Computed values

formula & symmetry & system & functional & remark & result \\
\hline
polar Pca2₁ phase of HfO$_2$ with 6.25 cat.% Ce & - & (111) epitaxial film, biaxial strain of -3%, alloy modelled by one Hf$_{30}$Ce$_2$O$_{64}$ SQS, spatially uniform switching where the spacer layers turn polar and the polar layers turn into spacers & HSE06 on r2SCAN+rVV10 geometries & not checked against measurements & ferroelectric switching energy barrier 13.4 meV per formula unit \\
reaction Ru(acac)2(CO)2* → Ru(CH3C(O)CC(CH3)O)(acac)(CO)2* + H* on Ru/Si-terminated CsCl-type RuSi(110) & - & acac: acetylacetonate & RPBE//rev-vdW-DF2 & the reactant is unbound in this method, so this means little & E$_a$ from the adsorbed reactant 1.83 eV \\
gaseous ZnCl(OH) & - & name: chloro(hydroxo)zinc & ωB97X-D3(BJ) & - & distance between Zn and Cl 2.084 Å; distance between Zn and O 1.769 Å; θ(Cl–Zn–O) 177 ° \\
hydroxylated monoclinic HfO$_2$ (-111) facet with 2.3 terminal OH and 2.3 μ-OH groups per nm² & - & C atom (in C7H11HfN; bonded to 3 H and N; one of 2 alike) of the adsorbed product of the step O-H* + O-Hf(C5H5)(NMe2)2* → (O)2Hf(C5H5)(NMe2)* + HNMe2 (earlier: HfCp(NMe2)3 binds at O-H and loses NMe2 as HNMe2), θ = 0.76 nm⁻² & r2SCAN on r2SCAN+rVV10 geometries & the product may have lower forms & initial-state Bader charge of C (no core hole) 0.30 e; Q$_{Bader}$ of C (final state, incl. core-hole charge) -0.80 e; adsorbate's uptake of Bader electrons in response to core ionisation (overstates the charge transfer) 0.16; spread of the C 1s initial-state shifts across like atoms (highest minus lowest) 0.18 eV \\
isolated neutral Na–Ru atom pair & - & lowest electronic state found, unrestricted calculation & scalar-relativistic Hartree-Fock & unlike r2SCAN's & net number of unpaired spins at a separation of 0.5 Å 3; net number of unpaired spins at a separation of 0.6 Å 3; net number of unpaired spins at a separation of 1.6 Å 3 \\
amorphous In-Ga-Zn-O (In:Ga:Zn = 2:1:1) & - & O atom (bonded to 2 In and 1 Zn; 2.87 Å from the defect) at an O vacancy holding two H (charge 0; as two H on metals; the missing O was bonded to 3 In and 1 Zn; nearest metals In at 2.0 Å, In at 2.2 Å, In at 2.3 Å, Zn at 3.1 Å and Ga at 3.6 Å) & LAK on r2SCAN geometries & such values missed their lab check; a learned potential made the glass & ¹⁷O C_Q 2.63 MHz \\
Au adatom on a free-standing 1H-WSe$_2$ monolayer with two neighbouring V_Se2 column vacancies, top and bottom Se missing in each & - & - & HSE06+rVV10 on r2SCAN+rVV10 geometries & not checked against measurements; leaving the opening costs more & penetration barrier through the sheet from the landing site 1.00 eV \\
adsorbate-free Ir(111) & - & surface Ir atom (bonded to 9 Ir, and to Si of the adsorbate; 0.1 Å above the adsorbate-free surface's top heavy atom; one of 2 alike) beside the adsorbed product of the step SiMe3* → SiMe2* + Me* (earlier: SiMe3(NMe2) dissociates at its bond to NMe2), θ = 0.98 nm⁻² & RPBE ΔSCF on r2SCAN+rVV10 geometries & its lab check passed, but had no case like this; the product may have lower forms & Fermi-referenced Ir 4f7/2 XPS binding energy calibrated to a single measured peak 60.38 eV; Ir 4f7/2 core-level shift with respect to the substrate line -0.42 eV \\
Ni_ad on free-standing ML GaSe & - & - & rev-vdW-DF2 & the same atoms are lower as another defect; not checked against measurements & formation enthalpy of the neutral defect with respect to fcc Ni 2.13 eV \\
4H-carborundum & - & Ge–vacancy complex (Ge$_{\mathrm{Si}}$–Vac$_{\mathrm{C}}$), 4H polytype, charge +1, spin 1/2, on the hexagonal site of Si and the quasi-cubic site of C, about Cs symmetry, nucleus: Si with 4 C at 1.87 to 1.88 Å, 3.07 Å from the atom with the most spin & PBEsol on HSE06 geometries & - & Voronoi atomic spin population ρ 0.007 electrons \\
adsorbed HfCl$_4$ on the silicon-terminated (210) surface of HfSi (indexed with b < c < a) & - & - & detailed balance with unit sticking on rev-vdW-DF2 & this method missed its lab check on binding energies & base-10 logarithm of the desorption rate constant in s⁻¹ at 200 °C -10.3; base-10 logarithm of the desorption rate constant in s⁻¹ at 300 °C -5.5; base-10 logarithm of the desorption rate constant in s⁻¹ at 400 °C -2.2 \\
InEt3 adsorbed on amorphous InGaZnO4 with 6.9 OH per nm² & - & undissociated, 0.86 molecules/nm² & r2SCAN+rVV10 & one small patch, and a learned potential made the glass; the surface is metastable, as it has a lower form & shortest In(adsorbate)-O(surface) bond length 2.29 Å; largest change in d(In–C) from the free to the adsorbed molecule 0.029 Å \\
a-HfO$_2$ with Pt(111) top and bottom electrodes & - & model's only Pt atom bonded to eight Pt in the electrode in a stack & PBEsol on r2SCAN geometries & atoms' shifts narrowly missed their lab check; one small model of the interface; the stack has a lower, rebuilt form & Pt 4f ΔBE (initial state, ref. mean line inside the electrode) -0.36 eV \\
free-standing monolayer 1H-MoS$_2$ with one Nb_Mo substitutional defect and one adsorbed Ti atom & - & adsorption minimum, periodically repeated 81-atom sheet & HSE06+rVV10 on r2SCAN+rVV10 geometries & - & highest occupied level relative to vacuum on the atom side -4.52 eV; LUMO energy referenced to vacuum at the atom-bearing face -3.66 eV \\
SiCl adlayer on Si-terminated Mo$_5$Si$_3$(110) & - & surface cell area 1.01 nm² & rev-vdW-DF2 & - & WF at 8.0 per nm² 5.62 eV; q$_{Bader}$ per adsorbate (average, 8.0 nm⁻²) -0.05 e; WF at 9.0 per nm² 5.60 eV; q$_{Bader}$ per adsorbate (average, 9.0 nm⁻²) -0.01 e \\
product complex of the gas-phase reaction CH3CH2OH + Si(OH)3(Si(OH)3) → SiH(OH)3 + Si(OH)3(OCH2CH3) & - & singlet; second reactant: a molecular model of an oxygen vacancy, which is an Si-Si bond; surface modeled: silica & ωB97M-V//ωB97X-D3(BJ) & not checked against measurements & ΔH_298 with respect to the isolated reactants -192.9 kJ mol⁻¹ \\
the reaction Al(N(CH3)2)Cl* → AlCl* + N(CH3)2* on Al/Sc-terminated Al3Sc(111) & - & - & rev-vdW-DF2 & this method missed its lab check & E$_a$ from the adsorbed reactant 0.69 eV \\
single adatom of Al at a step of type A (square microfacet) on Ru(0001) & - & - & transition-state theory on PBEsol & the same calculation in r2SCAN+rVV10 missed its lab check on barriers & per-path rate constant for interlayer hopping down the step at 25 °C 4.5e+06 s⁻¹; per-path rate constant for interlayer hopping down the step at 100 °C 7e+07 s⁻¹; per-path rate constant for interlayer hopping down the step at 250 °C 1.6e+09 s⁻¹; per-path rate constant for interlayer hopping down the step at 400 °C 9e+09 s⁻¹ \\
2H-MoSe2 & P63/mmc & Mg on Mo's site & DD-RSH-CAM & - & zero-phonon energy for hole capture at a centre of charge -2 1.00 eV; reorganization energy for hole capture by the q = -2 defect 0.05 eV; PL peak position for radiative hole capture by the -2 charge state 0.95 eV; emission linewidth at 300 K for hole capture by the -2 charge state 0.12 eV \\
clean (0001) face of AlN in the (2×2) aluminum-adatom phase & - & neutral Ga atom on Al's site, 1.00 nm² supercell & r2SCAN+rVV10 & its k-points omit Γ, so the gap may be too wide & calculated gap of the thin slab with its surface states (with Ga in an adatom's place) 1.50 eV; calculated gap of the thin slab with its surface states (with Ga in the top atomic layer (a site that bears an adatom)) 1.45 eV \\
Ge-H hydrolysis of GeH(GeH$_3$)$_2$-H by H2O (Ge cluster model, aqueous) & - & adduct-free direct route in pure H₂O, 4 explicit waters in addition to the reactants & r2SCAN-D4/SMD//B3LYP-D4 & this method missed its lab check; ωB97M-V's barriers for Ge and SiGe are far above those from measured etch rates & Gibbs energy of activation at 25 °C taken as the largest increase from the reactants or any preceding minimum 166.6 kJ mol⁻¹; base-10 logarithm of the per-bond Eyring rate (s⁻¹) in neat water at 25 °C -16.4 \\
α-Al2O3 & R-3c & Ag on Al's site & r2SCAN & - & r$_{min}$(Ag–O), charge state q = -2 2.07 Å; displacement of Ag from the lattice site in charge state -2 0.52 Å \\
gaseous IrF3(NH2)⁺ & - & triplet, cation of: amidotrifluoroiridium & ωB97X-D3(BJ) & a ground state's spin is unsure & sum of Hirshfeld atomic spin populations over the amido ligand -0.61 \\
the reaction SiHOC(CH3)(CHC(CH3)(O))* → acac* + SiH* on Si-terminated MnP-type RhSi(011) (axes b < a < c) & - & acac: acetylacetonate & r2SCAN+rVV10//rev-vdW-DF2 & the same calculation in rev-vdW-DF2 missed its lab check & E$_a$ from the adsorbed reactant 1.61 eV \\